DFT results

Calculations on Ba2Sr3Pd (Immm) (-2.4% biaxial strain in the (001) plane, other dimensions held) with MS0 yield a density of states within about 0.2 eV of the Fermi level of 0.868 states/eV per atom, an energy relative to the unstrained cell of 7.537 meV/atom and a mean in-plane stress, positive in tension of -0.927 GPa. With revM06, we obtain for CsZnI3 (Cmc21) a calculated band gap of 5.7 eV. With HISS, we obtain for FeGa$_2$Te$_4$ (P$\bar{4}$2m) (-1.2% axial strain in the [001] direction) (remark: not the ground state) a volume of 31 Å³ per atom. With r2SCAN+SOC, we obtain for TaIn (P213) a calculated band gap of 0.0 eV. Calculations on Na$_2$SrSiO$_4$ (I$\bar{4}$2m) with PBEsol yield an elastic constant C33 of 120.5 GPa, an elastic constant C44 of 27.35 GPa, a highest zone-centre vibration of the computed cell of 842.7 cm⁻¹, a Poisson's ratio (Hill average) of 0.356, a longitudinal speed of sound in a polycrystal of 5.450 km/s and a transverse speed of sound in a polycrystal of 2.575 km/s. With PET-MAD-S 1.6 (machine-learned potential), we obtain for BaZnAsH (P4/nmm) a shear modulus (Hill average) of 30.16 GPa, a Young's modulus (Hill average) of 72.85 GPa, an elastic constant C11 of 100.1 GPa, an elastic constant C12 of 12.20 GPa, an elastic constant C13 of 26.48 GPa and an elastic constant C33 of 52.96 GPa. Calculations on ZrTiN$_2$ (Pmmn) with PET-OMAD-S (machine-learned potential) yield a bulk modulus of 247 GPa. With r2SCAN+rVV10, we obtain for Pd9InSb2 (P-3m1) (on the lattice of Ni9InSb2) a density of states within about 0.4 eV of the Fermi level of 0.216 states/eV per atom. Calculations on Pb$_5$Se$_4$Te (C2/m) (+1.5% axial strain in the [001] direction) with PBEsol yield a volume of 29 Å³ per atom. With PBEsol, we obtain for SrMg$_4$Sc (F$\bar{4}$3m) (uniaxial [110] strain of +2.4%, laterally clamped) a density of states within about 0.2 eV of the Fermi level of 0.898 states/eV per atom, an energy relative to the unstrained cell of 3.156 meV/atom and a uniaxial stress, positive in tension of 1.488 GPa. With SCAN, we obtain for Ga$_2$Al$_2$P$_3$Sb (R3m) (remark: doubtful: it includes the strain energy of another functional's geometry) an energy of formation of -0.4 eV per atom. Calculations on GaAl5P5As (Cm) with r2SCAN yield a volume of 21 Å³ per atom. Calculations on ScMnPt$_2$ (I4/mmm) with PBEsol yield a lowest optical phonon at the zone centre (negative if imaginary) of 97.43 cm⁻¹. With PBEsol, we obtain for hawleyite (CdS) (shear strain of +2.25% between the [001] and [110] directions) (remark: doubtful) a mean electronic relative permittivity of 6.437 and a long-wavelength refractive index (mean over directions) of 2.537. In the lab, unstrained CdS (hawleyite, F-43m) shows a refractive index of 2.5 (at 589 nm). In the lab, unstrained CdS (zincblende, F-43m) shows an electronic permittivity of 5.27. Calculations on MoTa$_3$ (Immm) (under 8 GPa) with HSE06 yield a density of states within about 0.2 eV of the Fermi level of 0.715 states/eV per atom and a mean Fermi velocity of 5.513 10⁵ m/s. With r2SCAN, we obtain for YScIn2N4 (P4/mmm) (+1.2% biaxial strain in the (001) plane) a volume of 13 Å³ per atom.